* ordered Ba0.75Ca0.25 (space group Pm-3m): PBEsol (remark: doubtful) average DOS within approximately ±0.2 eV of the Fermi level 1.709 states/eV per atom, Fermi-surface average of vF 2.995 10⁵ m/s